r2SCAN molecular dynamics predicts that the recoil ejection of Br from the surface of amorphous HfO₂ with 2 Br substituted for each O at 0.8 per nm², from the bare surface (single recoil event of 6.696 eV, Br knocked outward at 0° to the surface normal, starting 0.40 Å below the highest atom, 2 Br-Hf bonds to the substrate, 1.19 nm² supercell at 0 K) (remark: the fragment may still share charge with the slab where its flight was stopped; a learned potential made the glass) has a restoring force on Br at 14.34 fs of 1.79 eV/Å, a restoring force on Br at 26.45 fs of 1.89 eV/Å, a restoring force on Br at 42.26 fs of 1.64 eV/Å, a restoring force on Br at 59.65 fs of 1.36 eV/Å, a restoring force on Br at 77.65 fs of 1.09 eV/Å and a restoring force on Br at 95.65 fs of 0.88 eV/Å.